{"compound": "orthorhombic cobalt phosphosulfide(100)", "space_group": "Pmn2_1, #31", "system": "film 13.4 angstroms in thickness", "method": "DFT-LDA", "electron work function [eV]": 5.10}
{"compound": "orthorhombic Mg3Pd5AuZn3", "space_group": "Imm2, #44", "method": "hybrid DFT (HSE06)", "average volume per atom [Å3/atom]": 15.2}
{"compound": "SrIrGaO6", "space_group": "P312", "system": "(11-20) surface, 5.1 Å film", "method": "DFT (PBEsol)", "E_vac − E_VBM [eV]": 6.10}
{"compound": "NdZnAsO", "space_group": "P4/nmm", "method": "DFT (r2SCAN)", "remark": "doubtful: it includes the strain energy of another functional's geometry", "heat of formation [eV/atom]": -1.89}
{"compound": "cubic LiCu2Si", "space_group": "Fm-3m, #225", "method": "WC", "electronic DOS in a window of about ±0.2 eV centered on the Fermi energy [states/eV per atom]": 0.223, "avg. Fermi velocity v_F [10⁵ m/s]": 10.73}
{"compound": "BaAg2", "space_group": "P6/mmm", "system": "(11-20) surface, 9.6 Å film", "method": "DFT (r2SCAN)", "average nearest-neighbour interatomic distance [Å]": 3.005, "extent of the slab's atomic coordinates along the surface normal [Å]": 7.208, "minimum nearest-neighbour distance [Å]": 2.774}
{"compound": "La6Sb2AsBr6", "space_group": "P-31m", "method": "vdW-DF2", "remark": "doubtful: it includes the strain energy of another functional's geometry", "heat of formation [eV/atom]": -1.84}
{"compound": "Cd2SPo", "space_group": "I-42d", "method": "r2SCANh", "calculated width of the largest electronic gap close to E_F [eV]": 0.852, "calculated HOMO-LUMO gap [eV]": 0.852}
{"compound": "orthorhombic In2AlAs3", "space_group": "Imm2, #44", "method": "DFT (r2SCAN)", "heat of formation [eV/atom]": -0.47}
{"compound": "orthorhombic IrGaGe2", "space_group": "Cmcm, #63", "method": "DFT-LDA", "electronic DOS in a window of about ±0.2 eV centered on the Fermi energy [states/eV per atom]": 0.214}
{"compound": "trigonal EuMg2Sb2", "space_group": "P-3m1, #164", "system": "Y_Eu defect, 1 out of 6", "method": "DFT (r2SCAN)", "electronic DOS in a window of about ±0.4 eV centered on the Fermi energy [states/eV per atom]": 0.394, "spin polarization around the Fermi energy [%]": 71.65, "total spin magnetic moment of the cell [μ_B]": 35.47, "largest local magnetic moment (spin contribution) [μ_B]": 6.942}
{"compound": "hexagonal ScAg3Al2", "space_group": "P6_3/mmc, #194", "method": "DFT (r2SCAN)", "remark": "doubtful: the k-mesh, or the interpolation on it, may be too coarse", "unit cell dimension a [Å]": 4.508, "lattice constant c [Å]": 11.97}
{"compound": "orthorhombic Ca2ZnO3(010)", "space_group": "Immm, #71", "system": "film 14.0 angstroms in thickness", "method": "rigid-ion Morse (force field)", "surface energy γ [J m-2]": 0.72}
{"compound": "tetragonal MnFe3CoNi(110)", "space_group": "P4mm, #99", "system": "film 3.5 angstroms in thickness", "method": "DFT (r2SCAN)", "remark": "doubtful", "spin polarization around the Fermi energy [%]": -66.72}
{"compound": "tetragonal LaYNb2O8", "space_group": "I-4, #82", "method": "LAK", "remark": "doubtful: it includes the strain energy of another functional's geometry", "energy relative to the composition-weighted average of LaNbO4 and YNbO4 in their I41/a forms [meV/atom]": 14.31}
{"compound": "tetragonal In2SbTe", "space_group": "P4/mmm, #123", "method": "DFT (PBEsol)", "electronic DOS in a window of about ±0.4 eV centered on the Fermi energy [states/eV per atom]": 0.390}